Computed values

crystal  symmetry  system  theory  remark  result
Hf2Zr2NbS10 (hafnium zirconium niobium sulfide)  P3m1  -  rVV10  -  D(E) averaged from about 0.4 eV below to about 0.4 eV above EF 0.237 states/eV per atom
ScRhNi2B (scandium rhodium nickel boride)  P4/mmm  neutral Rh monovacancy (V_Rh), supercell size: 30 atoms  vdW-DF3-opt1  -  D(E) averaged from about 0.4 eV below to about 0.4 eV above EF 0.462 states/eV per atom
ZrTa5Mo6  C2/m  -  optB88-vdW  -  D(E) averaged from about 0.4 eV below to about 0.4 eV above EF 0.898 states/eV per atom
MgY4Te5 (magnesium yttrium telluride)  I4/m  neutral Y monovacancy (V_Y), supercell size: 30 atoms  DFT-PBEsol  -  D(E) averaged from about 0.4 eV below to about 0.4 eV above EF 0.459 states/eV per atom
Sr2Pt3Sn intermetallic  R-3m  K atom occupying a Sr lattice site (K_Sr), 1-in-8 replacement  hybrid DFT (HSE06)  -  D(E) averaged from about 0.4 eV below to about 0.4 eV above EF 0.335 states/eV per atom
Y2Ni4AlSi3 (yttrium nickel aluminum silicide)  P-4m2  -  hybrid DFT (HSE06)  -  D(E) averaged from about 0.4 eV below to about 0.4 eV above EF 0.438 states/eV per atom
orthorhombic ruthenium diboride  -  Ga atom occupying a B lattice site (Ga_B), doped with 25% gallium  vdW-DF-C09  -  D(E) averaged from about 0.4 eV below to about 0.4 eV above EF 0.306 states/eV per atom
CoNi5  Cmmm  -  hybrid DFT (HSE06)  doubtful: the cells may be in different spin or electronic states, so their differences needn't come from the stated change  D(E) averaged from about 0.4 eV below to about 0.4 eV above EF 0.356 states/eV per atom; spin polarization ratio near the Fermi energy -44.86 %; maximum site-projected spin moment 2.134 Bohr magnetons
Mg9In2Al intermetallic  P4/mmm  neutral antisite Al on the In sublattice (Al_In), supercell size: 48 atoms  r2SCAN+SOC  -  D(E) averaged from about 0.4 eV below to about 0.4 eV above EF 0.384 states/eV per atom
Al3AuNiPdHf3  P3  neutral antisite Hf on the Al sublattice (Hf_Al), supercell size: 27 atoms  DFT (r2SCAN)  -  D(E) averaged from about 0.4 eV below to about 0.4 eV above EF 0.505 states/eV per atom
Pt2Si3 (platinum silicide)  P63/mmc  -  DFT (LDA)  -  D(E) averaged from about 0.4 eV below to about 0.4 eV above EF 0.284 states/eV per atom
Hf2Nb2WC5  R3m  Si substituting for C (next to 6 Hf), 1 in 20  DFT-PBEsol  -  D(E) averaged from about 0.4 eV below to about 0.4 eV above EF 0.293 states/eV per atom
Ga8Al3 intermetallic  C2/m  neutral interstitial Ga (Ga_i), supercell size: 44 atoms  hybrid DFT (HSE06)  -  D(E) averaged from about 0.4 eV below to about 0.4 eV above EF 0.344 states/eV per atom
L12 Pt3Ti  Pm-3m  Re atom occupying a Pt lattice site (Re_Pt), 1-in-24 replacement  r2SCAN+SOC  -  D(E) averaged from about 0.4 eV below to about 0.4 eV above EF 0.453 states/eV per atom
NbMnPd14  P4/mmm  neutral Pd vacancy (site 2 of 5), 32-atom cell  DFT-PBEsol  -  D(E) averaged from about 0.4 eV below to about 0.4 eV above EF 1.073 states/eV per atom; spin polarization ratio near the Fermi energy 0.47 %; cell spin magnetic moment 8.752 Bohr magnetons; maximum site-projected spin moment 3.839 Bohr magnetons
Sr3Ag9In2 intermetallic  C2/m  Al atom occupying an In lattice site (Al_In), 1-in-4 replacement  DFT (LDA)  -  D(E) averaged from about 0.4 eV below to about 0.4 eV above EF 0.426 states/eV per atom
RbAgBr3 (rubidium silver bromide)  I4/m  -  BEEF-vdW  -  D(E) averaged from about 0.4 eV below to about 0.4 eV above EF 0.320 states/eV per atom
PtAu3  Pmm2  Co substituting for Pt, 1 in 8  vdW-DF-cx  -  D(E) averaged from about 0.4 eV below to about 0.4 eV above EF 0.524 states/eV per atom; spin polarization ratio near the Fermi energy -21.15 %; cell spin magnetic moment 1.993 Bohr magnetons; maximum site-projected spin moment 1.921 Bohr magnetons
HfWZn4 intermetallic  F-43m  -  DFT-PBEsol  doubtful: the average over energy may be far from the value at the Fermi level itself, and can even change the other way  D(E) averaged from about 0.4 eV below to about 0.4 eV above EF 0.632 states/eV per atom
Mg6Y2Zr  P6/mmm  -  DFT (r2SCAN)  -  D(E) averaged from about 0.4 eV below to about 0.4 eV above EF 0.825 states/eV per atom
ScPt2Zn3  P6/mmm  neutral Zn-on-Pt antisite, 36-atom cell  MS-PBEl  -  D(E) averaged from about 0.4 eV below to about 0.4 eV above EF 0.469 states/eV per atom
Ti4AlSnC2  P-6m2  -  OFR2  -  D(E) averaged from about 0.4 eV below to about 0.4 eV above EF 0.423 states/eV per atom
Sr2PtCu3As4 (strontium platinum copper arsenide)  P-4m2  Pb atom occupying an As lattice site (Pb_As) (site 2 of 3), doped with 6.25% lead  DFT (r2SCAN)  -  D(E) averaged from about 0.4 eV below to about 0.4 eV above EF 0.365 states/eV per atom
delafossite PdCoO2  R-3m  Hf substituting for Pd, 1 in 7  DFT (LDA)  -  D(E) averaged from about 0.4 eV below to about 0.4 eV above EF 0.342 states/eV per atom